First-principles data

| formula | symmetry | system | functional | change in the cell's net magnetic moment due to a single phosphorus interstitial [Bohr magnetons] |
|---|---|---|---|---|
| Hf4Co2Cd5 | P2/m, No. 10 | P_i | r²SCAN | 0.00 |
| Pd3Te4 | C2/m, No. 12 | P_i | r²SCAN | 0.00 |
| La3Ni2Cu3 | Cmcm, No. 63 | P_i | r²SCAN | 0.00 |
| Sc2AsS | R-3m, No. 166 | P_i | r²SCAN | 0.00 |
| SrNb4O6 | P4/mmm, No. 123 | P_i | r²SCAN | 0.00 |